Computed values

[r²SCAN+U] Cr2O3 (Ia-3): formation energy per atom = -2.31 eV per atom; vs measured: Cr2O3 (eskolaite, R-3c): formation enthalpy = -1134.7 kJ/mol (298 K)